## AgZn<sub>5</sub> in P4/mmm
DFT (PBEsol) results
volume: 14.5 Å³/atom

## LuAsSb in P4/nmm
HSE12s+SOC results
calculated band gap: 0.00 eV

## HfMo3V2N6 in P3m1
r2SCAN+rVV10 results
calculated band gap: 0.00 eV

## Hf<sub>3</sub>Zr<sub>3</sub>PtNi in R3
DFT (r2SCAN) results
density of states within about 0.2 eV of the Fermi level: 1.106 states/eV per atom

## ScMnCu2 in P4/mmm
MACE-MPA-0 (machine-learned potential) results
remark: doubtful: it relaxed to a cell whose proportions differ from the given one's by over 8%
elastic constant C44: 67.19 GPa
Poisson's ratio (Hill average): 0.349
longitudinal speed of sound in a polycrystal: 4.599 km/s
transverse speed of sound in a polycrystal: 2.213 km/s
elastic Debye temperature: 301.5 K

## Ir<sub>3</sub>Zn<sub>4</sub> in R-3m
DFT (r2SCAN) results
volume: 14.8 Å³/atom

## Pd2PtSn4 in C2/m, on the lattice of Pd2NiSn4
DFT (PBEsol) results
density of states within about 0.2 eV of the Fermi level: 0.348 states/eV per atom

## Pt3In2 in P63/mmc
MS1 results
density of states within about 0.4 eV of the Fermi level: 0.221 states/eV per atom

## AgCu<sub>2</sub>O<sub>4</sub> in Imma, (010) plane strained biaxially by -1.5%
rSCAN results
calculated band gap: 0.00 eV

## MgSbSe<sub>3</sub> in R-3
GLLB-SC results
mean electron mass: 0.54 m_e

## PbMn<sub>2</sub>F<sub>6</sub> in P-31m
DFT (PBEsol) results
energy of formation: -2.28 eV/atom

## CdSnBi2 in Fm-3m, at 6 GPa
PBEsol+D3(BJ) results
density of states within about 0.2 eV of the Fermi level: 0.552 states/eV per atom
mean Fermi velocity: 9.111 10⁵ m/s

## Ga<sub>3</sub>SbSe<sub>2</sub>Te<sub>4</sub> in Pm
DFT-LDA results
median energy of the optical transitions: 2.362 eV
hole mass (harmonic mean over directions): 0.403 m_e

## Al<sub>5</sub>NAs<sub>2</sub>Sb<sub>2</sub> in Cm, at p = 1 GPa
DFT (r2SCAN) results
longest distance from Sb to its first shell of neighbours: 2.647 Å
change in volume: -1.669 %

## PdNb<sub>2</sub>Se<sub>6</sub> in C2/m, (100) plane strained biaxially by -0.5%
SG4 results
density of states within about 0.2 eV of the Fermi level: 0.226 states/eV per atom

## AgGaCl<sub>3</sub>Br in P1
DFT (PBEsol) results
bulk modulus: 6 GPa